DFT results

| crystal | space group | theory | result |
|---|---|---|---|
| HgBeS2 | Pmn21 | DFT (r2SCAN) | Be-site Vzz -0.13 ×10²¹ V/m²; EFG asymmetry parameter η at the Be site 0.29; Be NQCC (absolute value) 0.166 MHz; highest zero-field quadrupole resonance frequency of the Be nuclei 0.084 MHz |
| monoclinic Ga1 Pt2 Sr2 | C2/c, monoclinic | DFT (r2SCAN) | Sr-site Vzz 7.70 ×10²¹ V/m²; EFG asymmetry parameter η at the Sr site 0.90; Sr NQCC (absolute value) 56.8 MHz; highest zero-field quadrupole resonance frequency of the Sr nuclei 8.81 MHz; Ga-site Vzz -4.11 ×10²¹ V/m²; EFG asymmetry parameter η at the Ga site 0.26 |
| monoclinic Na1 Sb2 Te6 Tl3 | C2/m, monoclinic | r²SCAN+rVV10 | Na-site Vzz -0.21 ×10²¹ V/m²; EFG asymmetry parameter η at the Na site 0.88; Na NQCC (absolute value) 0.538 MHz; highest zero-field quadrupole resonance frequency of the Na nuclei 0.302 MHz; Sb-site Vzz 1.48 ×10²¹ V/m²; EFG asymmetry parameter η at the Sb site 0.87 |
| Sr3EuRhO6 | R-3c | DFT (r2SCAN) | Sr-site Vzz -4.90 ×10²¹ V/m²; EFG asymmetry parameter η at the Sr site 0.85; Sr NQCC (absolute value) 36.1 MHz; highest zero-field quadrupole resonance frequency of the Sr nuclei 5.65 MHz; Rh-site Vzz 6.80 ×10²¹ V/m²; EFG asymmetry parameter η at the Rh site 0.00 |